DFT results

MoO3 (amorphous, OH: 4.1 nm⁻², Mo native oxide model) vs SiO2 (amorphous, OH: 4.1 nm⁻²), initial uptake of bis(cyclopentadienyl)dihydridomolybdenum with no inhibitor, precursor at 10 Pa by transition-state theory on rev-vdW-DF2//r2SCAN+rVV10 (no better than guessing on published processes) (remark: this method missed its lab check on sticking probabilities; first steps on ideal surfaces, not a film's selectivity; one patch of a glass that a learned potential made; the limits are for a further step that takes 1 s or no time; the slab has a lower form; this approach missed its lab check on selectivity; uptake on SiO2 may be too high; uptake on oxidised Mo is rough) → lower limit of the base-10 logarithm of the rate of uptake on oxidised Mo relative to that on SiO2 at 150 °C -6.1, lower limit of the base-10 logarithm of the rate of uptake on oxidised Mo relative to that on SiO2 at 250 °C -7.7, lower limit of the base-10 logarithm of the rate of uptake on oxidised Mo relative to that on SiO2 at 350 °C -6.7, upper limit of log10 of the uptake rate on oxidised Mo over that on SiO2 at 350 °C 5.9
amorphous MoO3 with an OH density of 4.1 nm⁻², as a model of native Mo oxide, reaction [C2H3O2]* + MoO2Cl2 → Cl* + [C2H3O2]MoO2Cl* at a full inhibitor layer of acetic acid (bound by AcOH + OH* → C2H3O2* + H2O; 4.1 per nm²), 1.46 nm² cell, gas at 10 Pa by transition-state theory on ωB97M-V//r2SCAN+rVV10 (remark: not checked against measurements; a structure isn't fully relaxed; from a constrained structure, not a true saddle; one patch of a glass that a learned potential made; the product can fall back, so it assumes a further step that takes 1 s; the reference layer relaxed to a lower form; with estimated vibrations) → base-10 logarithm of the per-site net rate in s⁻¹ at 250 °C, assuming no competing reactions -4.7, base-10 logarithm of the per-site net rate in s⁻¹ at 400 °C, assuming no competing reactions -6.9, base-10 logarithm of the per-site net rate in s⁻¹ at 550 °C, assuming no competing reactions -8.2
pristine W(110), reaction HfI4 → HfI3* + I* at a full inhibitor layer of aniline (bound by aniline → C6H6N* + ½ H2; 2.7 per nm²), 1.48 nm² cell by rev-vdW-DF2//r2SCAN+rVV10 (remark: not checked against measurements) → reaction energy with the products still adsorbed, referenced to the separated reactants -1.31 eV
(2×1)-reconstructed Si0.5Ge0.5(100) with every dimer atom capped by one H, versus a-SiO2 bearing 4.1 OH nm⁻², initial uptake of Si3H8 with no inhibitor, precursor at 10 Pa by transition-state theory on optB88-vdW//r2SCAN+rVV10 (no better than guessing on published processes) (remark: r2SCAN+rVV10 missed its lab check on sticking probabilities; first steps on ideal surfaces, not a film's selectivity; one patch of a glass that a learned potential made; the slab has a lower form; this approach missed its lab check on selectivity) → lg(uptake rate on H-terminated SiGe / uptake rate on SiO2) at 400 °C -2.5, lg(uptake rate on H-terminated SiGe / uptake rate on SiO2) at 500 °C -2.0, lg(uptake rate on H-terminated SiGe / uptake rate on SiO2) at 600 °C -1.7
(0001) facet of hexagonal La2O3 bearing 10.0 hydroxyl (OH) groups per square nanometer, bis(ethylcyclopentadienyl)ruthenium adsorbed on a full inhibitor layer of butanethiol (bound by BuSH + OH* → C4H9S* + H2O; 5.8 per nm²), less one molecule per cell,, 1.20 nm² cell, gas at 10 Pa by transition-state theory on r2SCAN+rVV10 (remark: not checked against measurements; the slab has a lower form; the surface has many forms, and lower ones may exist; with estimated vibrations) → log10 of the equilibrium fractional coverage by the intact molecule at 250 °C, ignoring reactions -7.5
OH-terminated amorphous Al2O3 (7.2 OH nm⁻²), reaction [C8H17O3P]H* + MoO2Cl2 → [C8H17O3P]MoO2Cl* + HCl at a full inhibitor layer of octylphosphonic acid (bound by OctPO3H2 → OctPO3H2*; 4.5 per nm²), 1.11 nm² cell, gas at 10 Pa by transition-state theory on ωB97M-V//r2SCAN+rVV10 (remark: not checked against measurements; from a constrained structure, not a true saddle; one patch of a glass that a learned potential made; the constraint may raise the top; the products lie above the transition state; the reference layer relaxed to a lower form; the slab has a lower form; with estimated vibrations) → Arrhenius activation energy of the reaction from the adsorbed state at 400 °C 1.18 eV, log10 k_fwd (k_fwd in s⁻¹, adsorbed reactant) at 400 °C 3.5, log10 of the reaction probability per impingement at T = 400 °C -10.7
OH-terminated amorphous HfO2 (6.7 OH nm⁻²), reaction [C4H7O2]* + Hf(NMe2)4 → NMe2* + [C4H7O2]Hf(NMe2)3* (Hf(NMe2)4 = tetrakis(dimethylamido)hafnium) at a full inhibitor layer of butanoic acid (bound by nPrCOOH + OH* → C4H7O2* + H2O; 5.0 per nm²), less one molecule per cell,, 1.19 nm² cell by rev-vdW-DF2//r2SCAN+rVV10 (remark: not checked against measurements; one patch of a glass that a learned potential made) → reaction energy with the products still adsorbed, referenced to the separated reactants 2.13 eV
pristine Cu(110), reaction [C5H14NSi]* + HfCl4 → Cl* + [C5H14NSi]HfCl3* at a full inhibitor layer of (dimethylamino)trimethylsilane (bound by SiMe3(NMe2) → SiC5H14N* + ½ H2; 1.9 per nm²), 1.08 nm² cell, gas at 10 Pa by transition-state theory on rev-vdW-DF2//r2SCAN+rVV10 (remark: not checked against measurements; from a constrained structure, not a true saddle; the top may be a constrained point on the way into the layer; with estimated vibrations) → Arrhenius activation energy of the reaction from the adsorbed state at 250 °C 0.45 eV, log10 k_fwd (k_fwd in s⁻¹, adsorbed reactant) at 250 °C 8.8, decadic logarithm of the reverse reaction rate constant, k in s⁻¹, at 250 °C 7.3, log10 of the site-normalised forward rate (s⁻¹) at 250 °C, reverse step neglected 2.4
OH-covered wurtzite CoO(0001) (5.7 bridging OH/nm²) as a model for the native oxide on Co, MoCl5 adsorbed on a full inhibitor layer of 3-hexyne (bound by hexyne + H* → C6H11*; 2.8 per nm²), 1.40 nm² cell by rev-vdW-DF2//r2SCAN+rVV10 (remark: not checked against measurements; the adsorbed precursor is ionized, so this holds only at about one per cell; this method nearly closes the oxide's gap) → non-dissociative adsorption energy (negative if bound) -1.04 eV
NiSi(010) without adsorbates, in the Pnma convention that takes b as the shortest axis, reaction C4H9S* → C4H9* + S* at a full inhibitor layer of butanethiol (bound by BuSH → C4H9S* + H*; 4.4 per nm²), 1.13 nm² cell by transition-state theory on rev-vdW-DF2//r2SCAN+rVV10 (remark: r2SCAN+rVV10 missed its lab check on layers' densities and losses; a lower path may exist; the loss may only thin the layer; the product can fall back, so it assumes a further step that takes 1 s; the products may lie far above their lowest places; the slab has a lower form; with estimated vibrations) → base-10 logarithm of the per-site net rate in s⁻¹ at 150 °C, assuming no competing reactions 0.0, base-10 logarithm of the per-site net rate in s⁻¹ at 250 °C, assuming no competing reactions 0.0, base-10 logarithm of the per-site net rate in s⁻¹ at 350 °C, assuming no competing reactions 0.0, base-10 logarithm of the per-site net rate in s⁻¹ at 450 °C, assuming no competing reactions 0.0
pristine Mo(110), bis(cyclopentadienyl)dihydridomolybdenum adsorbed on a full inhibitor layer of acetic acid (bound by AcOH → C2H3O* + O* + ½ H2; 3.9 per nm²), 1.54 nm² cell, gas at 10 Pa by transition-state theory on rev-vdW-DF2//r2SCAN+rVV10 (remark: not checked against measurements; with estimated vibrations) → log10 of the equilibrium fractional coverage by the intact molecule at 250 °C, ignoring reactions -7.1
a-Si3N4 with 4.3 NH2/nm² and 4.3 NH/nm², dicobalt hexacarbonyl tert-butylacetylene adsorbed, 1.16 nm² cell, gas at 10 Pa by transition-state theory on r2SCAN+rVV10 (remark: not checked against measurements; a lower, reacted state exists; one patch of a glass that a learned potential made; the slab has a lower form) → log10 of the equilibrium fractional coverage by the intact molecule at 250 °C, ignoring reactions -6.3
a-WO3 surface (4.1 OH nm⁻²) representing the native oxide of tungsten, bis(ethylbenzene)molybdenum adsorbed, 1.46 nm² cell by HSE06-D3(BJ)//r2SCAN+rVV10 (remark: not checked against measurements; an electron probably moves on adsorption; its electronic state is in doubt; one patch of a glass that a learned potential made; the adsorbed molecule is an ion) → non-dissociative adsorption energy (negative if bound) -1.54 eV
TiN(111), with a full layer of O in the places of the next N, and H on one O in three, reaction O-H* + Mo(NtBu)2(NMe2)2 → O-Mo(NtBu)2(NMe2)* + HNMe2 (with further changes of bonds; Mo(NtBu)2(NMe2)2 = bis(tert-butylimido)bis(dimethylamido)molybdenum), 1.62 nm² cell by r2SCAN+rVV10 (remark: other bonds change too) → Mo–O bond length of the newly formed bond in the product 2.07 angstrom
Si0.5Ge0.5(100) carrying OH on the Si and H on the Ge of each dimer, alternately on either side of the row, reaction O-[C3H9Si]* + Hf(NMe2)4 → O-Hf(NMe2)3* + [C3H9Si]NMe2 (Hf(NMe2)4 = tetrakis(dimethylamido)hafnium) at a full inhibitor layer of (dimethylamino)trimethylsilane (bound by SiMe3(NMe2) + H* → SiC3H9* + C2H7N; 3.3 per nm²), less one molecule per cell,, 1.22 nm² cell, gas at 10 Pa by transition-state theory on rev-vdW-DF2//r2SCAN+rVV10 (remark: not checked against measurements; from a constrained structure, not a true saddle; one random arrangement of the alloy; with estimated vibrations) → log10 k_fwd (k_fwd in s⁻¹, adsorbed reactant) at 250 °C -14.5
hydroxylated wurtzite ZnO(0001), with 5.6 bridging OH per nm², reaction MoCl5 → MoCl3* + Cl* + Cl* (in which further bonds part too), 1.08 nm² cell by optB88-vdW//r2SCAN+rVV10 (remark: not checked against measurements; other bonds change too; the polar slab has an unscreened field) → ΔE, separated reactants → adsorbed products, annealed surface -5.52 eV